According to r²SCAN, a neutral nitrogen vacancy (site 4 of 4) in ordered Ge1.5Si1.5N4 (C2) (28-atom cell) has a mean outward shift of the defect site's first shell of neighbours of -0.044 Å and a largest shift of a host atom of 0.112 Å.
At the PBE+D3(BJ) level, a neutral tin vacancy in SnReS4 (P-6m2) (24-atom cell) shows a mean outward shift of the defect site's first shell of neighbours of -0.059 Å and a largest shift of a host atom of 0.086 Å.
At the GGA-PBE level, neutral tin on the tellurium site (site 4 of 4) in CdSnTe2 (P2/m) (24-atom cell) shows a mean outward shift of the defect site's first shell of neighbours of -0.074 Å and a largest shift of a host atom of 0.333 Å.
According to PBE+D3(BJ), a neutral platinum vacancy (site 2 of 3) in Pt3TeSe5 (P3m1) (36-atom cell) has a mean outward shift of the defect site's first shell of neighbours of 0.080 Å and a largest shift of a host atom of 0.167 Å.
At the GGA-PBEsol level, neutral magnesium on the aluminum site in MgInAlO4 (R3m) (28-atom cell) shows a mean outward shift of the defect site's first shell of neighbours of 0.115 Å and a largest shift of a host atom of 0.136 Å.
At the GGA-PBE level, neutral aluminum on the gallium site (4-fold site) in GaAlO3 (Cm) (30-atom cell) shows a mean outward shift of the defect site's first shell of neighbours of -0.069 Å and a largest shift of a host atom of 0.071 Å.
According to GGA-PBEsol, a neutral indium vacancy (site 4 of 4) in ordered InAs0.25Sb0.75 (R3m) (32-atom cell) has a mean outward shift of the defect site's first shell of neighbours of -0.435 Å and a largest shift of a host atom of 0.445 Å.
According to r²SCAN, a neutral P vacancy in xenotime YPO4 (I41/amd) (36-atom cell) has a mean outward shift of the defect site's first shell of neighbours of -0.160 Å and a largest shift of a host atom of 0.340 Å.
According to GGA-PBEsol, neutral palladium on the lead site (6-fold site) in shandite-type Pd3Pb2S2 (28-atom cell) has a mean outward shift of the defect site's first shell of neighbours of -0.050 Å and a largest shift of a host atom of 0.103 Å.
At the GGA-PBEsol level, a neutral H vacancy in MgNiH2 (P4/mmm) (under +1% of biaxial strain in the (001) plane (on the ordered crystal's own axes), 32-atom cell) shows a mean outward shift of the defect site's first shell of neighbours of -0.007 Å and a largest shift of a host atom of 0.088 Å.
At the GGA-PBEsol level, neutral boron on the aluminum site (site 2 of 2) in AlB2As2P (P3m1) (48-atom cell) shows a mean outward shift of the defect site's first shell of neighbours of -0.247 Å and a largest shift of a host atom of 0.272 Å.
At the r²SCAN level, a neutral carbon vacancy (site 3 of 3) in SnSi5C6 (P31m) (36-atom cell) shows a mean outward shift of the defect site's first shell of neighbours of -0.031 Å and a largest shift of a host atom of 0.484 Å.